Computed values

Compound; Space group; Case; Functional; Remark; Diffusion activation energy Q of Al along [010] for net transport, not tracer diffusion, at 300 °C [eV]; log₁₀ of the b-axis Al diffusivity for net mass transport (not the tracer diffusivity) in cm²/s at 100 °C; log₁₀ of the b-axis Al diffusivity for net mass transport (not the tracer diffusivity) in cm²/s at 300 °C; log₁₀ of the b-axis Al diffusivity for net mass transport (not the tracer diffusivity) in cm²/s at 400 °C; D_0 of Al for net transport (not tracer), ∥ b [cm²/s]; Activation volume for net-transport (non-tracer) diffusion of Al along the b axis [atomic volumes]
Al₈Mo₃; C2/m, No. 12; 0.2 at.% Al-rich, unit cell with β = 101°; r2SCAN + transition-state theory with r2SCAN vibrations; "this method missed its lab check on diffusion in compounds; a lower path may exist"; 3.50; -47.4; -30.9; -26.3; 0.7; 0.72